HSE06@PBE gives Zn2SSe (P-4m2) (ε_biax = +2% in the (001) plane) a calculated band gap of 2.40 eV.

GLLB-SC gives GaAlSb2 (P-4m2) a calculated band gap of 0.85 eV.

PET-OMat-S (machine-learned potential) gives InGaNAs (R3m) a bulk modulus of 67 GPa.

PBE predicts that ZrNbCN (P4/mmm) (remark: doubtful: it includes the strain energy of another functional's geometry) has an energy of formation of -1.02 eV/atom.

PBE gives Ga3PAs2 (Imm2) an energy of formation of -0.37 eV/atom.

LDA predicts that Cu2SnGeO6 (R3) has a largest spin moment on one atom of 0.629 μB.

PBEsol gives SrSc2TiO6 (Imm2) a transverse speed of sound in a polycrystal of 3.425 km/s and an elastic Debye temperature of 496.1 K.

r²SCAN gives Sn3Si3N8 (C2) a calculated band gap of 1.75 eV.

Experimentally, SiO2 (alpha, P3121) has a formation enthalpy of -910.94 kJ/mol (298 K). LDA gives silica (SiO2) (Imma) (remark: doubtful: it includes the strain energy of another functional's geometry) an energy of formation of -2.96 eV/atom.

PBE gives a freestanding sheet of copper(I) chloride (CuCl) an energy of formation of -0.39 eV/atom.

PBE gives ScNi4As2 (P4_2/mnm) a largest spin moment on one atom of 0.000 μB.

PBEsol gives SrTaNb2O6 (Amm2) a density of 7.290 g/cm³, a mean distance to the nearest neighbour of 2.036 Å, a lattice constant a of 2.918 Å, a lattice constant b of 11.71 Å, a lattice constant c of 7.335 Å and a mean distance from the Sr site to its 12 nearest neighbours of 2.808 Å.